First-principles data

Ga3AlNAs3 [Pm] / r²SCAN / lattice parameter a: 6.213 angstrom / cell parameter along the b axis: 3.748 angstrom / lattice parameter c: 6.596 angstrom
VGeO4 [I41md] / WC / maximum local spin moment: 0.960 μB
LaPdNiGe2 [P4/nmm], (100) surface, 8.4 Å film / SOGGA / work function: 3.91 eV
SrRu4Sb12 [Im-3], In substituting for Sb, 1 in 24 / r2SCAN+SOC (remark: doubtful: it includes the strain energy of another functional's geometry) / energy of substitution: 0.91 eV
Ti2TaCo7Pt2 [P2/m], Rh substituting for Co (next to 8 Co, 2 Ta and 2 Ti), 1 in 14 / GGA-PBEsol (remark: doubtful: it relaxed to a cell whose proportions differ from the given one's by over 8%) / density of states within about 0.4 eV of the Fermi energy: 1.016 states/eV per atom
Ba2Se3 [Cmc2_1], calcium substituting for barium, substitution level 1/12 / r2SCAN+D3(BJ) / energy of substitution: 0.60 eV
Ta6NbMo [Cmmm], Cr substituting for Mo, 1 in 4 / r2SCAN+rVV10 / density of states within about 0.4 eV of the Fermi energy: 1.209 states/eV per atom
Ag2Cu4BiAsSe8 [Amm2] / DFT-LDA (remark: doubtful: it includes the strain energy of another functional's geometry) / E_form: -0.07 eV/atom
In7As5Sb2 [Cm], sulfur substituting for arsenic (site 1 of 5), substitution level 1/15 / r²SCAN (remark: doubtful) / energy of substitution: -0.12 eV
CrAg3S4 [I-42m], neutral sulfur monovacancy, 32-atom simulation cell / GGA-PBEsol / density of states within about 0.4 eV of the Fermi energy: 0.349 states/eV per atom / spin polarization P close to the Fermi level: 76.17 % / total magnetic moment per cell: 4 μB / maximum local spin moment: 1.198 μB
Sr8AuP5 [I-4], neutral strontium monovacancy (site 1 of 2), 28-atom simulation cell / GGA-PBEsol (remark: doubtful: the moment doesn't fit the electron count, so bands are partly filled on this k-mesh) / total magnetic moment per cell: 1.196 μB / maximum local spin moment: 0.197 μB
Ag2S [Cmcm], Hg substituting for Ag (6-fold site), 1 in 16 / optB86b-vdW / calculated energy separation between the highest filled and lowest empty states: 0.000 eV